Simulation summary

Q: What does r2SCAN+rVV10 give for the reaction O-H* + O-SiH2Cl* → (O)2SiH2* + HCl (later ligand exchange; following O-H* + SiH2Cl2 → O-SiH2Cl* + HCl; the grafted Si is bonded to one O of the surface) on Si(100)-(2×1) with each dimer carrying OH on one atom and H on the other, OH always on the same side of the row (in-plane supercell area 1.18 nm²)?
A: The H-Cl distance at the transition state (a bond that the reaction forms) is 1.88 Å, the Si-O distance at the transition state (a bond that the reaction forms) is 1.82 Å, the O-H distance at the transition state (a bond that the reaction breaks) is 1.02 Å, the Si-Cl distance at the transition state (a bond that the reaction breaks) is 2.54 Å and the lower bound on the transition state's imaginary frequency is 153 cm-1.

Task: estimate the r2SCAN+rVV10 result for the reaction O-H* + BCl3 → O-BCl2* + HCl (first ligand exchange) on amorphous SiO2 with 4.1 OH per nm² (1.45 nm² cell) (remark: one patch of a glass that a learned potential made).
Answer: H-Cl distance at the transition state (a bond that the reaction forms) 1.82 Å, B-O distance at the transition state (a bond that the reaction forms) 1.42 Å, O-H distance at the transition state (a bond that the reaction breaks) 1.05 Å, B-Cl distance at the transition state (a bond that the reaction breaks) 2.25 Å and lower bound on the transition state's imaginary frequency 156 cm-1

Q: What does r2SCAN+rVV10 give for the reaction (O)2HfCl2* + H2O → (O)2HfCl(OH)* + HCl (co-reactant's ligand exchange; following O-H* + HfCl4 → O-HfCl3* + HCl and then O-H* + O-HfCl3* → (O)2HfCl2* + HCl; the grafted Hf is bonded to two O of the surface) on hydroxylated monoclinic HfO2(-111) surface with terminal and bridging OH densities of 2.3 and 2.3 nm⁻², respectively (in-plane supercell area 1.31 nm²) (remark: the reference surface relaxed to a lower form; the saddle covers only part of the step)?
A: The H-Cl distance at the transition state (a bond that the reaction forms) is 1.83 Å, the Hf-O distance at the transition state (a bond that the reaction forms) is 2.14 Å, the O-H distance at the transition state (a bond that the reaction breaks) is 1.03 Å, the Hf-Cl distance at the transition state (a bond that the reaction breaks, shorter of two) is 2.65 Å, the Hf-Cl distance at the transition state (a bond that the reaction breaks, longer of two) is 3.54 Å and the lower bound on the transition state's imaginary frequency is 61 cm-1.